{"formula": "ordered Hf₀.₂₅Ti₀.₇₅N", "sg": "#221", "xc": "WC", "remark": "doubtful: it includes the strain energy of another functional's geometry", "mixing energy relative to TiN and HfN in the Fm3̄m structure [meV atom⁻¹]": 36.15}